Computed values

compound	system	theory	remark	Et − Ev (0/-1), Si0.5Ge0.5 [eV]
Ge dangling bond (backed by two Si and one Ge) with B in place of the Ge near the interface of SiO2 on relaxed Si0.5Ge0.5(001)	d_int = 0.9 Å (in Si0.5Ge0.5, from interface #1)	TASK	one site in one model; the same calculation in HSE06 missed its lab check	0.37